- amorphous InGaZnO4 (a-InGaZnO4), Ga atom (neighbours O at 1.89, 1.90, 1.93 and 1.94 Å; H at 1.76 Å; nearest metal Zn at 2.81 Å; 1.76 Å from the defect) at interstitial H (charge -1; as H on metal; nearest metals Ga at 1.8 Å, In at 2.0 Å, Ga at 2.9 Å, In at 2.9 Å and In at 3.0 Å): HSE06 ΔSCF on r2SCAN geometries (remark: not checked against measurements; a learned potential made the glass; usually not the lowest form at this charge; without the cell's charged background, about 0.2 eV higher per unit of positive charge) core-level Ga 2p binding-energy shift (relative to its element's mean in the defect-free film) -0.02 eV